DFT results

When WZ GaN(0001) between N-terminated MoN(0001) plates with no voltage across them (film thickness 8 cation planes, NiAs-structured MoN strained in-plane to match the film, atomically sharp interfaces, single-domain state) is calculated with r²SCAN+rVV10 (remark: not checked against measurements; an electrode reconstructed; carriers spilled into the film in r2SCAN+rVV10, so barriers and fields reflect a pinned band edge, not the interface), the P$_{z}$(film center)/P$_{z}$(bulk) is 104 %.

When a pair made of Hf-site In and an O vacancy (InHf–VO) in monoclinic hafnium oxide (P2$_{1}$/c, #14) (charge -1, on the O site with 3 Hf at 2.04 to 2.14 Å, atom: O with 2 Hf at 2.01 to 2.09 Å and 1 In at 2.18 Å, 2.2 Å from the defect) is calculated with r²SCAN ΔSCF (remark: such values missed their lab check), the O 1s core-level shift relative to the same site in the perfect crystal is -0.67 eV, the O 1s core-level binding energy shift relative to the average over O sites in the perfect crystal is -0.91 eV, the initial-state contribution to the O 1s core-level shift relative to the same site in the perfect crystal is -0.46 eV and the final-state contribution to the O 1s core-level shift relative to the same site in the perfect crystal is -0.21 eV.

When gaseous InCl3(NH2Me) is calculated with PBE0-D3(BJ), the R(In-Cl), central atom-ligand is 2.330 Å, the R(In-N), central atom-ligand is 2.272 Å, the IAO partial charge of the central In atom is 0.97 e and the net Bader charge on the In center is 1.66 e.

We ran PBEsol on HSE06 geometries on interstitial N in 3C-SiC (F-43m) (3C polytype, charge +2, spin 1/2, about C2v symmetry, nucleus: Si with 4 C at 1.86 to 1.89 Å, 4.38 Å from the atom with the most spin, mean of 4 alike) (remark: the isotropic part lacks core polarization) and found that its ²⁹Si a$_{iso}$ is -6.25 MHz and its axial spin-dipolar term b of the ²⁹Si A-tensor (A∥ = a$_{iso}$ + 2b) is -1.14 MHz.

When CH3CHC adsorbed on Ir(111) is calculated with r²SCAN+rVV10//rev-vdW-DF2 (remark: the same calculation in rev-vdW-DF2 missed its lab check), the ΔE$_{form}$ (ref. CH$_{4}$(g) and H$_{2}$(g)) is 1.87 eV.

When a bilayer of α-In2Se3-type Ga2S3 (fourfold side up) on α-In2Se3-type Ga2S3 (fourfold side down) in AbBcA CaBbC stacking (sites lettered from the bottom, anions in capitals) is calculated with rev-vdW-DF2 (remark: not checked against measurements; sensitive to the choice of valence shells), the energy relative to AbBcA BcAaB stacking is 9.72 meV per unit cell and the perpendicular distance between facing atomic planes of neighbouring layers is 3.111 Å.

When t-phase ZrO$_{2}$ (P42/nmc) with 12.5% Gd (cation-site basis) and 3.12% compensating O vacancies (O-site basis) (on a (111) polar-phase template at +2% epitaxial strain, in its own energetically favored orientation, one Zr$_{28}$Gd$_{4}$O$_{62}$ quasirandom configuration) is calculated with r²SCAN+rVV10 (remark: the tetragonal cell is distorted, and is tetragonal only on average), the V per cation is 35.02 Å3 and the average biaxial film stress σ$_{f}$ (compressive negative) is 5.1 GPa.

We ran r²SCAN+rVV10//rev-vdW-DF2 on C$_{2}$H$_{6}$ adsorbed on Ru/Si-terminated CsCl-type RuSi(110) (remark: the same calculation in rev-vdW-DF2 missed its lab check) and found that its E$_{ads}$ (negative if bound) is -0.30 eV and its ΔE$_{form}$ (ref. CH$_{4}$(g) and H$_{2}$(g)) is 0.50 eV.

We ran RPBE//rev-vdW-DF2 on the reaction Ta(CH3O)2(NH)* → Ta(CH3O)2* + NH* on N-terminated ε-TaN(10-11) and found that its reaction barrier measured from the adsorbed reactant is 0.92 eV.

We ran scalar-relativistic LDA on an isolated pair of neutral Ar and Cs atoms (lowest electronic state found, head-on collision, by centre-of-mass energy) (remark: not checked against measurements) and found that its closest-approach distance at 1 eV is 2.546 Å, its closest-approach distance at 3 eV is 2.251 Å, its closest-approach distance at 10 eV is 1.892 Å, its closest-approach distance at 30 eV is 1.543 Å, its closest-approach distance at 100 eV is 1.178 Å and its closest-approach distance at 300 eV is 0.870 Å.

We ran GGA-PBEsol on perovskite SrTiO$_{3}$ with 4 Sr replaced by Ca in a supercell of 8 formula units (one quasi-random cell, (001) film at -2% biaxial strain, space group P42mc, pseudocubic axes a ≤ b) (remark: not checked against measurements; the perovskite cell's tilts and polarity may come from its cation order; for one orientation of the dopants; omits the quantum motion that keeps real SrTiO3 non-polar; includes local shifts around the defects) and found that its mean Ti polar displacement along the a axis is 0.000 Å, its mean Ti polar displacement along the b axis is 0.000 Å and its mean Ti polar displacement ⟨u$_{c}$⟩ is 0.230 Å.

When bis(ethylcyclopentadienyl)ruthenium adsorbed on a full inhibitor layer of pyridine (bound by pyridine + H* → C5H6N*; 1.4 per nm²) on amorphous TiO2 with 4.1 OH per nm² (1.46 nm² cell, gas at 10 Pa) is calculated with transition-state theory on rev-vdW-DF2//r²SCAN+rVV10 (remark: not checked against measurements; one patch of a glass that a learned potential made; the reference layer relaxed to a lower form; with estimated vibrations), the log10 of the equilibrium fractional coverage by the intact molecule at 250 °C, ignoring reactions is -7.3.

We ran PBEsol on r²SCAN+rVV10 geometries on CaHfO$_{3}$ perovskite ((001) epilayer with +2% biaxial strain, sp. gr. P21/m, pseudocubic a ≤ b) (remark: not checked against measurements) and found that its ⟨Z*$_{aa}$⟩ of O is -2.68 e, its average Born effective charge of O along the b axis is -2.64 e and its average Born effective charge of O along the c axis is -2.71 e.

We ran r²SCAN+rVV10 on one Zr atom on free-standing graphene with a four-atom vacancy (one C plus its three nearest neighbours removed) whose 6 rim atoms each carry one H (at the top of the penetration barrier) and found that its deformation energy of the sheet is 1.51 eV.

We ran LAK on r²SCAN geometries on an H atom (neighbours Zn at 1.64 Å (which has 3 O), In at 2.10 Å (4 O); nearest O at 2.50 and 2.54 Å) with the most spin in its sphere at an O vacancy holding two H (charge +1; as two H on metals; the missing O was bonded to 1 In and 3 Zn; nearest metals Zn at 1.7 Å, In at 1.9 Å, Zn at 2.2 Å, Zn at 2.7 Å and In at 3.2 Å) in amorphous InZnO_x (In/Zn = 1/2) (remark: a learned potential made the glass; this form is never the stable one in HSE06) and found that its ¹H isotropic hyperfine coupling constant is 497 MHz, its smallest-magnitude eigenvalue of the ¹H hyperfine matrix is 496 MHz, its second-strongest principal hyperfine coupling to the hydrogen-1 nucleus is 497 MHz and its A$_{max}$(¹H) (hyperfine principal value of largest magnitude) is 497 MHz.

We ran r²SCAN on interfacial F in the Rh(111)/N-TiN(111) coincidence interface (N-terminated TiN) (one solute per 1.00 nm² of interface, lattice-matched at 16:13 surface cells with a 13.9° twist, mismatch strain of -0.4% and -0.4% taken up by TiN) (remark: not checked against measurements; an idealized interface, with no sites tried inside the TiN; a lower, rearranged form isn't counted; the host has moments that may be an artifact) and found that its free-surface segregation energy of a solute from a substitutional site in bulk Rh to the TiN fracture surface (negative if bound) is -4.97 eV.

We ran detailed balance with unit sticking on r²SCAN+rVV10//rev-vdW-DF2 on HCN/Rh(211) (remark: the same calculation in rev-vdW-DF2 missed its lab check on binding energies; the slab's lower magnetic state isn't used) and found that its lg(k$_{des}$/s⁻¹) at T = 200 °C is -9.5, its lg(k$_{des}$/s⁻¹) at T = 300 °C is -4.9 and its lg(k$_{des}$/s⁻¹) at T = 400 °C is -1.6.

When an isolated 0.43 nm thick (111) slab of ruthenium aluminide (Pm$\bar{3}$m, #221) (conduction along [10$\bar{1}$] at 300 K, 5 layers of atoms, each face ending in aluminum) is calculated with PBEsol + non-self-consistent spin-orbit coupling on rescaled r²SCAN geometries (remark: not checked against measurements; functionals differ widely on its moments), the Sharvin conductance per unit width is 3.91 G₀/nm, the Sharvin conductance per unit cross section G$_{Sh}$/A is 0.705 ×10¹⁵ S/m², the Sharvin conductance per unit area relative to the bulk value is 0.528 and the (σ/τ)/(σ/τ)_bulk at equal constant τ is 0.329.

When an O atom (bonded to 1 In, 1 Ga and 1 Zn; 2.74 Å from the defect) at an O vacancy holding two H (charge +2; as one H on metal and a hydroxyl; the missing O was bonded to 2 In and 1 Ga; nearest metals Ga at 1.8 Å, In at 2.2 Å, In at 2.4 Å, Ga at 3.4 Å and Zn at 3.5 Å) in amorphous mixed oxide of indium, gallium and zinc in the atomic proportions 3:1:2 is calculated with LAK on r²SCAN geometries (remark: such values missed their lab check; a learned potential made the glass), the ¹⁷O quadrupolar coupling constant C_Q is 4.65 MHz.

When the elementary step MoO$_{2}$Cl* → MoOCl* + O* on O-covered Mo(110) with 8.0 preadsorbed O atoms per nm² (A = 1.12 nm²) is calculated with harmonic transition-state theory on optB88-vdW//rev-vdW-DF2 (remark: the same calculation in rev-vdW-DF2 missed its lab check on clean surfaces' barriers; the layer rearranges into a higher form than its reference, and a lower one may exist; the barrier may be too high, as the path starts above the reactants' lowest state; the saddle has no imaginary mode on a rigid slab), the log₁₀ of the forward rate constant k$_{f}$ (s⁻¹) at 200 °C is 5.6, the log₁₀ of the forward rate constant k$_{f}$ (s⁻¹) at 300 °C is 6.8 and the log₁₀ of the forward rate constant k$_{f}$ (s⁻¹) at 400 °C is 7.7.

When the reaction Al(CH$_{3}$)$_{2}$Cl$_{2}$* + Ir(CO)$_{3}$* → Ir(CH$_{3}$)(CO)$_{3}$* + Al(CH$_{3}$)Cl$_{2}$* on the Al/Ir-terminated IrAl(110) surface is calculated with r²SCAN+rVV10//rev-vdW-DF2 (remark: this method puts whole depositions too far uphill), the surface reaction energy ΔE, each adsorbate in its own cell is -0.61 eV.

We ran rev-vdW-DF2 on Mo-substitutional In in freestanding ML 2H-MoSe$_{2}$ (remark: such values missed their lab check) and found that its trap level E$_{t}$ − E$_{v}$ (1-/2-) is 1.68 eV, its trap depth E$_{c}$ − E$_{t}$ (1-/2-) is -0.19 eV and its ε(-1/-2) − E$_{vac}$ is -3.85 eV.

We ran GGA-PBEsol on ZrO$_{2}$ + 6.25 at.% La + 6.25 at.% Nb (cation basis), orthorhombic Pbca, antipolar (fully relaxed Zr$_{28}$La$_{2}$Nb$_{2}$O$_{64}$ supercell, one special quasi-random structure) (remark: not checked against measurements) and found that its shortest pseudocubic lattice parameter is 5.058 Å, its intermediate pseudocubic lattice constant is 5.103 Å and its longest pseudocubic lattice parameter is 5.262 Å.

We ran scalar-relativistic PBE0 on the Cu + Re system (two neutral atoms in free space) (lowest state found, referenced to the free atoms) (remark: not checked against measurements; lacks spin-orbit coupling, which matters here) and found that its interaction energy at a separation of 1.6 Å is 8.867 eV, its interaction energy at a separation of 1.8 Å is 2.676 eV, its interaction energy at a separation of 2 Å is 0.054 eV and its interaction energy at a separation of 2.2 Å is -0.948 eV.

When a Ga atom (bonded to 4 O; 3.12 Å from the defect) at an O vacancy holding two H (charge 0; as two H on metals; the missing O was bonded to 1 In, 1 Ga and 1 Zn; nearest metals Ga at 1.9 Å, Zn at 2.3 Å, In at 2.5 Å, Ga at 2.8 Å and Ga at 3.1 Å) in InGaZnO$_{4}$ (amorphous) is calculated with LAK on r²SCAN geometries (remark: such values missed their lab check; a learned potential made the glass; includes a lasting rearrangement of the glass), the ⁷¹Ga quadrupole coupling C_Q (eQV_zz/h) is 16.8 MHz.

When a single C adatom on bare GaN(10-10) is calculated with rev-vdW-DF2 (remark: not checked against measurements; the adatom is metastable, as it's lower once it enters or rearranges the surface), the adsorption energy relative to the free atom (negative = bound) is -5.348 eV.

When an added O atom (bonded to 5 Ti at 2.05 to 2.29 Å; 2.3 Å into the electrode from the electrode's outer plane) at interstitial O (2.3 Å into the electrode from the electrode's outer plane) in a stack of TiN(001)/m-HfO$_{2}$(010)/TiN(001) (+3.7 O/nm²) is calculated with LAK ΔSCF on r²SCAN geometries (remark: atoms' shifts narrowly missed their lab check; one small model of the interface; includes a wider rearrangement of the stack; atoms move off their sites), the oxygen 1s photoelectron binding energy E$_{b}$ below the Fermi level, calibrated to one experimental reference line is 530.66 eV.

We ran r²SCAN+rVV10 on the etch step (*Ge)2(*GeCl)GeCl + HF(g) → (*Ge)2GeClF + *GeHCl (HF breaking the Ge-Ge dimer bond) on (2×1)-reconstructed Ge(100) surface with each dimer atom capped by a single Cl (in-plane cell area of 1.28 nm²) (remark: this method missed its lab check on barriers) and found that its activation energy from the adsorbed state is 1.48 eV, its transition-state energy relative to the separated reactants is 1.20 eV, its backward barrier is 0.86 eV and its overall activation barrier ΔE‡ (largest uphill difference between any state and a subsequent one) is 1.48 eV.

When Ga at the Σ5 symmetric tilt grain boundary on the (310) plane with [001] tilt axis in fcc Ag (X_Ag substitutional at the GB, distance to GB plane 2.4 Å, one X atom per 1.07 nm²) is calculated with r²SCAN (remark: this method missed its lab check), the segregation energy ΔE$_{seg}$ from a bulk Ag substitutional site (negative if bound) is -0.07 eV.

We ran rev-vdW-DF2//r²SCAN+rVV10 on the reaction Mo(CO)5* + H2 → Mo(CO)5(H2) (which leaves the surface) on hydroxylated monoclinic ZrO2(-111), with 4.5 bridging OH per nm², carrying the product of Mo(CO)6 → Mo(CO)5* + CO (supercell area of 1.33 nm²) (remark: not checked against measurements) and found that its activation barrier from the adsorbed state is 0.96 eV, its transition-state energy relative to the separated reactants is 0.79 eV, its reaction energy to the adsorbed products, relative to the separated reactants is 0.45 eV, its reaction energy between isolated reactants and isolated products is 0.96 eV and its by-product desorption energy is 0.51 eV.

We ran r²SCAN+rVV10 on tetragonal (P42/nmc) Hf0.5Zr0.5O2 with B on 6.25% of the cation sites and compensating vacancies on 1.56% of the O sites (stress-free, one quasi-random Hf15Zr15B2O63 cell) (remark: the tetragonal cell is distorted, and is tetragonal only on average) and found that its effective CN of B is 3.0, its mean bond length of boron atoms is 1.395 Å, its effective CN of Hf is 6.6, its mean bond length of hafnium atoms is 2.133 Å, its effective CN of Zr is 6.5 and its mean bond length of zirconium atoms is 2.134 Å.

When wz-AlN with a cation-site La concentration of 8.33% ((0001)-oriented film at +1% epitaxial strain, biaxial, one Al$_{44}$La$_{4}$N$_{48}$ special quasirandom structure, uniform switching through the hexagonal layered (h-BN-type) phase) is calculated with HSE06 on r²SCAN+rVV10 geometries, the calculated band-gap energy (at the transition state) is 3.58 eV.